When an O vacancy with added 2 H near the interface of SiO2 on Si(001) (model 3) (5.6 Å into the amorphous SiO2 from interface 1) is calculated with r2SCAN (remark: one site in one model; shallow levels aren't counted; includes a wider rearrangement of the stack), the stable charge across the gap of Si is 0.00 e.